Computed values

Q: What does rigid-ion Morse (force field) give for a (010)-oriented surface of ordered Ge₀.₂₅Si₀.₇₅O₂ in Immm (t_film = 9.0 Å)?
A: The surface energy σ is 1.96 J/m2.

Task: estimate the GGA-PBE result for Al4AsP2Sb in Amm2.
Answer: atomic volume 23.7 Å³/atom

Task: estimate the LDA result for a (110)-oriented film of RuTi (~9 Å thick, outermost Ru replaced by Rh).
Answer: average nearest-neighbor distance ⟨dNN⟩ 2.567 Å, thickness excluding van der Waals radii 6.545 Å and distance from a substituted site to the nearest host atom in the film 2.513 Å

Q: What does rev-vdW-DF2 give for a neutral Te-on-Ge antisite (next to 6 Te) in SnGe2SeTe2 in P3m1 (24-atom cell) (remark: doubtful: the moment doesn't fit the electron count, so bands are partly filled on this k-mesh)?
A: The total spin moment per cell is 1.584 μB and the max. atomic spin moment ms is 0.299 μB.

Q: What does GGA-PBE give for PdNiAu₂ in P4/mmm?
A: The atomic volume is 15.5 Å³/atom.

Q: What does SevenNet-0 (machine-learned potential) give for ordered Sn₀.₃₇₅Ge₀.₆₂₅ in R3?
A: The atomic volume is 25.9 Å³/atom.

Task: estimate the MACE-MPA-0 (machine-learned potential) result for HfTiN in Cmmm.
Answer: Voigt–Reuss–Hill shear modulus 110.0 GPa, aggregate Young's modulus Y (VRH) 280.9 GPa, Hill-averaged Poisson ratio 0.277, longitudinal acoustic velocity (polycrystalline average) 6.113 km/s, transverse wave speed cT in a polycrystalline solid 3.397 km/s and elastic-constant Debye temperature TD 467.8 K

Task: estimate the LDA result for a neutral Ta vacancy defect in ordered LiTa₀.₅Nb₀.₅O₃ in R3 (40-atom supercell).
Answer: total spin moment per cell 5 μB and max. atomic spin moment ms 0.994 μB

Task: estimate the GGA-PBE result for H substituting for O (next to 2 Ca and 4 Cd) in CaCd5O6 in C2/m (1 in 12).
Answer: a-axis lattice constant 17.66 Å, cell length b 3.425 Å, cell length c 5.864 Å, mean dopant-site bond length (CN = 6) 2.471 Å and change in average atomic volume 1.350 %

Task: estimate the GGA-PBE result for substitutional Ni on the Co site in Heusler TiCo₂Sn (doped with 25% nickel).
Answer: electronic DOS in a window of about ±0.4 eV centered on the Fermi energy 0.686 states/eV per atom, total spin moment per cell 2.761 μB and max. atomic spin moment ms 1.092 μB

Task: estimate the GGA-PBE result for a (010)-oriented surface of Pb₆SeS₅ in C2/m (t_film = 12.8 Å).
Answer: average nearest-neighbor distance ⟨dNN⟩ 2.788 Å, geometric slab thickness excluding atomic radii 10.87 Å and shortest nearest-neighbor distance 2.752 Å

Task: estimate the LDA result for a (112̄0)-oriented surface of ordered Cd₀.₅Hg₀.₅S₀.₅Se₀.₅ in R3m (t_film = 8.4 Å).
Answer: electron affinity 4.81 eV